Calculated properties

According to rev-vdW-DF2, ordered GeS0.5Se0.5 (Pmn21, #31) has a mean electron effective mass of 0.29 electron masses.

According to LDA (VWN), a 2D sheet of ordered PbS0.5Se0.5 (+0.5% in-plane biaxial strain) (remark: doubtful) has a mean electron effective mass of 0.13 electron masses.

According to DFT (PBE), ordered K0.5Li0.5TaO3 (R3, #146) (remark: doubtful: the result may have an error that comes from the set-up or the analysis) has a mean electron effective mass of 0.70 electron masses.

According to GLLB-SC, a 2D sheet of Ba3SO6 has a mean electron effective mass of 0.61 electron masses.

According to r²SCAN+D3(BJ)-ATM, SbI3Cl8 (P-1, #2) (remark: doubtful) has a mean electron effective mass of 2.44 electron masses.

According to DFT (PBE), a sheet of SnMgO2 (+2% biaxial strain in its plane) (remark: doubtful) has a mean electron effective mass of 0.92 electron masses.

At the DFT (PBE) level, LaScAl2O6 (I-42m, #121) shows a mean electron effective mass of 1.41 electron masses.

According to r2SCAN meta-GGA, ordered Hf0.25Zr0.75O2 (C222, #21) (+1.5% isotropic strain within the (100) plane) has a mean electron effective mass of 0.66 electron masses.

According to LAK, GaBAl4N6 (Cm) has a mean electron effective mass of 0.35 electron masses.

According to DFT (PBE), double perovskite Cs2NaBiI6 (-0.75% isotropic strain within the (111) plane) (remark: doubtful) has a mean electron effective mass of 0.33 electron masses.

According to PBE+U, Cu2ScAlO4 (C2/m, #12) has a mean electron effective mass of 0.58 electron masses.

At the optB88-vdW level, InAl5P6 (Pmm2, #25) (same cell size and shape as InAl5As6) shows a mean electron effective mass of 0.28 electron masses.

At the DFT (PBE) level, rutile (titanium dioxide) (remark: doubtful) shows a mean electron effective mass of 0.87 electron masses. Experiment gives TiO2 (anatase, I41/amd) an electron mass of 1 m_e (single crystal).

According to DFT (PBEsol), ordered Sc0.25In0.25Al0.5N (P-42m, #111) has a mean electron effective mass of 0.27 electron masses.

According to SCAN, KAs4O6I (P6/mmm) (+1.5% biaxial strain in the (0001) plane) has a mean electron effective mass of 0.36 electron masses.

According to DFT (PBE), ordered AlP0.5As0.5 (R3m, #160) (at 4 GPa) has a mean electron effective mass of 0.32 electron masses.

At the mBJ level, Al6NP5 (C222, #21) shows a mean electron effective mass of 0.34 electron masses.

According to DFT (PBE), Sn3PO4F3 (R3, #146) has a mean electron effective mass of 0.87 electron masses.

According to DFT (PBEsol), Ba2ZrSnO6 (P4/mmm) (+3% uniaxial strain along [001], other dimensions held) has a mean electron effective mass of 0.30 electron masses.

At the GLLB-SC level, CdHg5Te6 (C2, #5) (+2% isotropic strain within the (001) plane) shows a mean electron effective mass of 0.33 electron masses.

At the r2SCAN meta-GGA level, Ruddlesden–Popper Ba3Sn2O7 shows a mean electron effective mass of 0.37 electron masses.

At the DFT (PBE) level, ordered Mg0.25Zn0.75O (Amm2, #38) (under uniaxial strain of -2% in the [100] direction) shows a mean electron effective mass of 0.22 electron masses.

At the DFT-LDA level, ordered AgAl0.5Ga0.5Te2 (I-4, #82) shows a mean electron effective mass of 0.07 electron masses.

According to DFT (PBE), ordered Mg0.75Zn0.25S0.75Se0.25 (Pmm2, #25) ((001)-plane biaxial strain: -3%, cell clamped out of plane) has a mean electron effective mass of 0.24 electron masses.